PbBi2O6 (P-31m): theory against experiment

### Band gap
| source | value | notes |
|---|---|---|
| DD-r2SCANH with spin-orbit coupling | 1.67 eV | calculated |
| rMS-RPBEl | 0.76 eV | calculated |
| PBEsol | 0.39 eV | calculated |
| r2SCAN+rVV10 | 0.70 eV | calculated |
| LAK | 0.74 eV | calculated |
| LDA | 0.47 eV | calculated |
| PBEsol+U | 0.50 eV | calculated |
| WC | 0.50 eV | calculated |
| G₀W₀@r2SCAN | 1.52 eV | calculated |
| SCAN | 0.64 eV | calculated |
| r2SCAN | 0.70 eV | calculated |
| HSE06 | 1.25 eV | calculated |
| M11 | 5.89 eV | calculated |
| r2SCAN-L | 0.57 eV | calculated |
| experiment | 1.92 eV | PbSb2O6 type |